When tetragonal Cl4 Cs2 Se1 Zr1 [P4mm, #99] is calculated with r²SCAN, the E_form is -2.15 eV/atom. When KLaSe2 [P63/mmc] is calculated with r2SCAN+rVV10, the E_form is -2.09 eV/atom. When CdI2 [Pnma] is calculated with r2SCAN+rVV10, the E_form is -0.68 eV/atom. Experiment gives CdI2 (hexagonal) a formation enthalpy of -204.2 kJ/mol (298 K). When monoclinic Cs2 Hf2 K1 S10 Sc3 [C2/m, #12] is calculated with r2SCAN+rVV10, the E_form is -2.01 eV/atom. When monoclinic Cr1 I5 Ni1 [Cm, #8] is calculated with r2SCAN+rVV10, the E_form is -0.43 eV/atom. When tetragonal Ag2 In1 Ta1 Te4 [I-42m, #121] is calculated with r2SCAN+rVV10, the E_form is -0.08 eV/atom. When cubic Os3 Rh1 Si4 [Im-3m, #229] is calculated with r²SCAN, the E_form is -0.36 eV/atom. When rhombohedral zirconium nitride iodide [R-3m, #166] is calculated with r2SCAN+D4, the E_form is -1.65 eV/atom.